Simulation summary

the tetragonal Hf-Pd compound Hf2Pd(332) surface in I4/mcm was studied in r²SCAN, where its workfunction equals 3.99 eV. Within r²SCAN, the (112) surface of MgFeCo in Imma is found to have a workfunction of 3.86 eV. Within r²SCAN, the (001) facet of orthorhombic lanthanum iridium germanide (LaIrGe2) in Cmcm is found to have a workfunction of 3.94 eV. Within r²SCAN, the (151) facet of orthorhombic strontium indium nitride (Sr7In3N2) in Cmmm is found to have a workfunction of 2.96 eV. The (10-10) facet of hexagonal bismuth indium oxide (BiInO2) in P63/mmc was studied in r²SCAN, where its workfunction equals 3.82 eV. The (110) facet of orthorhombic molybdenum nitride (Mo4N3) in Imm2 was studied in r²SCAN, where its workfunction equals 4.55 eV. the tetragonal La-Zr-Pd compound La3ZrPd12(114) surface in P4/mmm was studied in r²SCAN, where its workfunction equals 3.76 eV. Within r²SCAN, the (010) surface of Th5SiS4 in Immm is found to have a workfunction of 2.53 eV. Within r²SCAN, the tetragonal ditantalum silicide(112) surface in I4/mcm is found to have a workfunction of 4.08 eV. Within r²SCAN, the orthorhombic Pr-Mg-Ga compound PrMgGa3(010) surface in Cmcm is found to have a workfunction of 3.91 eV. Within r²SCAN, the cubic Mn-Al compound MnAl3(111) surface in Pm-3m is found to have a workfunction of 4.22 eV. Within r²SCAN, the (001) facet of tetragonal barium copper arsenide (BaCu4As3) in P4/mmm is found to have a workfunction of 1.41 eV. Within r²SCAN, the trigonal Ge2Te3(10-12) surface in P-31m is found to have a workfunction of 4.83 eV. Within r²SCAN, the (041) surface of HoGeSi in Cmcm is found to have a workfunction of 4.32 eV. The (122) surface of Pd4Cu5Al in P-1 was studied in r²SCAN, where its workfunction equals 4.83 eV. the orthorhombic Ba-Rh-Pb compound BaRhPb(010) surface in Pnma was studied in r2SCAN+rVV10, where its workfunction equals 2.90 eV. The (110) facet of tetragonal lanthanum cobalt silicide (LaCoSi3) in I4mm (NM calculation) was studied in r²SCAN, where its workfunction equals 3.92 eV. The (201) surface of Sc8OsPt2 in C2/m was studied in r²SCAN, where its workfunction equals 2.88 eV. Within r²SCAN, the (101) facet of monoclinic titanium niobium carbide (Ti2NbC) in C2/m is found to have a workfunction of 3.60 eV. The (30-32) surface of ScAlSi in P-62m was studied in r²SCAN, where its workfunction equals 3.91 eV. Within r²SCAN, the (0001) surface of HfNb2C2 in R-3m is found to have a workfunction of 4.68 eV. Within r²SCAN, the tetragonal Hf-Ir-Ag compound Hf4IrAg(001) surface in P4/mmm is found to have a workfunction of 4.14 eV. Within r²SCAN, the (001) facet of tetragonal scandium oxide (Sc2O) in I41/amd is found to have a workfunction of 3.08 eV. the orthorhombic Ti-W-Re compound TiW2Re(114) surface in Immm was studied in r²SCAN, where its workfunction equals 4.33 eV. the tetragonal Mn-Rh compound Mn8Rh(101) surface in I4/mmm was studied in r²SCAN, where its workfunction equals 3.68 eV. Within r²SCAN, the orthorhombic Tb-Ni-Ga compound TbNiGa4(100) surface in Cmcm (NM calculation) is found to have a workfunction of 4.21 eV. the Ti2PbC MAX phase(0001) surface was studied in r²SCAN, where its workfunction equals 4.66 eV. Within GGA-PBEsol, the (100) surface of LiY6Ni2 in Immm (no spin) is found to have a workfunction of 2.95 eV. the tetragonal Ti-W-Cu compound TiWCu(110) surface in P4/nmm was studied in GGA-PBEsol, where its workfunction equals 4.73 eV. the tetragonal NbGeAs(001) surface in P4/nmm was studied in r²SCAN, where its workfunction equals 5.21 eV. the orthorhombic Sc-Pt-In compound ScPt2In2(010) surface in Pmmn was studied in r2SCAN+rVV10, where its workfunction equals 4.09 eV. Within r2SCAN+rVV10, the (150) surface of Hf2CuGe4 in Cmcm is found to have a workfunction of 4.64 eV.